First-principles data

Q: What does HSE06's gap, shifted by Allen-Heine-Cardona theory (r2SCAN) and a learned potential's expansion (of a structure that only it relaxed) give for CdCa2N2 in I4/mmm, tetragonal?
A: The band gap at room temperature using r2SCAN phonons is 0.73 eV.